{"formula": "clean GaN(10-10) with adsorbed H2", "case": "1.01 intact molecules per nm²", "xc": "r2SCAN+rVV10", "remark": "at best metastable, as a reacted form is lower in r2SCAN+rVV10", "net Bader charge on the adsorbate [e]": 0.01, "vacuum level shift on adsorption [eV]": -0.15}
{"formula": "*Si3H8 → *SiH3SiH2 + *SiH3 on CoSi(100) (Co/Si-terminated, Si precoverage 13.7 nm⁻²)", "case": "lateral cell area: 1.17 nm²", "xc": "RPBE//rev-vdW-DF2", "reverse activation barrier from the separately adsorbed products [eV]": 2.82, "energy of the transition state relative to the gas-phase reactant [eV]": 1.56}
{"formula": "4H-SiC", "case": "Mg-on-Si substitution (Mg_Si), 4H polytype, charge 0, C3v symmetry, local vibrational mode: the highest of 3, mostly of atoms other than the defect's Mg, in a phonon gap", "xc": "RPBE at r2SCAN's lattice", "remark": "its lab check passed, but had no case like this", "harmonic wavenumber (96-site cell, one k-point) [cm-1]": 679}
{"formula": "transition state of the gas-phase oxygen transfer Rh(acac)(cod) + N2O → RhO(acac)(cod) + N2", "case": "singlet path; acac: acetylacetonate, cod: 1,5-cyclooctadiene", "xc": "ωB97X-D3(BJ)", "remark": "spin-contaminated", "N-O distance (breaking bond) [Å]": 1.59, "N-O Mayer bond order (breaking bond)": 0.64, "Rh-O distance (forming bond) [Å]": 2.12, "Rh-O Mayer bond order (forming bond)": 0.66}
{"formula": "HfO2(001) (monoclinic, hydroxylated, bridging OH at 7.6 nm⁻²)", "case": "surface O atom (bonded to H and 2 Hf, and to Ta of the adsorbate; donating an H bond to O; 0.5 Å below the adsorbate-free surface's top heavy atom) beside the adsorbed product of the step O-H* + Ta(NMe2)5 → O-Ta(NMe2)4* + HNMe2, surface concentration Γ = 0.95 nm⁻²", "xc": "HSE06 ΔSCF on r2SCAN+rVV10 geometries", "remark": "its lab check passed, but had no case like this; the product may have lower forms", "core-level O 1s binding energy (from the vacuum level of the adsorbate-free surface, calibrated to one measured line) [eV]": 536.78, "core-level O 1s binding-energy shift (relative to the substrate's own line) [eV]": 1.47}
{"formula": "rutile GeO2", "sg": "No. 136", "case": "Pt-on-Ge substitution (Pt_Ge), chemical potentials referenced to the elemental phases", "xc": "HSE06", "remark": "a hybrid suits this metal reservoir poorly; not checked against measurements", "formation energy with Fermi level in mid gap [eV]": 3.65, "most stable charge with Fermi level in mid gap [e]": 0.00, "formation energy with Fermi level at valence band top (charge +1) [eV]": 3.16, "formation energy with Fermi level at valence band top (charge 0) [eV]": 3.65}
{"formula": "reaction Ti(CH3)2Cp2* + H* → Ti(CH3)Cp2* + CH4* on Si-terminated C49-TiSi2(021) (axes a < c < b)", "xc": "rev-vdW-DF2", "remark": "this method missed its lab check; the saddle is only one stage's, and another may be higher; the barrier may be far too high, as the path may not begin at the reactant's lowest pose; DFT didn't follow the whole path", "activation barrier from the separately adsorbed reactants [eV]": 1.40}
{"formula": "Ni(CH2CHCH2)2(g) + 3 N2H4(g) → Ni(s) + 6 HCN(g) + 8 H2(g)", "xc": "ωB97M-V with measured sublimation enthalpies", "remark": "this method missed its lab check", "reaction enthalpy at 298 K [eV]": 3.47}